Calculated properties

Crystal & Space group & Method & Mean Bader basin volume (Ca) [Å³] & Mean Bader basin volume (Ni) [Å³] & Mean Bader basin volume (Sn) [Å³] \\
\hline
CaNi$_{2}$Sn & P6$_{3}$/mmc & r²SCAN & 15.0 & 18.6 & 26.6 \\